{"formula": "hexagonal SrPdTe", "sg": "P6_3/mmc", "case": "neutral antisite Pd on the Te sublattice, 24-site supercell", "xc": "HSE06", "calculated largest energy gap near the Fermi level [eV]": 0.320, "calculated ε(lowest unoccupied) − ε(highest occupied) [eV]": 0.320}
{"formula": "(311) α-Cr surface", "case": "3.8 Å thick layer", "xc": "PET-OMat-S (machine-learned potential)", "surface energy γ [J/m²]": 3.24, "experiment": "Cr (bcc, Im-3m): mean surface energy = 2.2 J/m²"}